Crystal & System & Functional & Closest W-Cu approach [angstrom] & q$_{Bader}$(W solute) [e] & Increase in normal expansion over the pure, solute-free grain boundary [angstrom] \\
\hline
W at the Σ17 (410)[001] symmetric tilt grain boundary in fcc Cu & substituting for Cu, 1.26 solute atoms per nm² & r²SCAN & 2.62 & 0.64 & -0.02 \\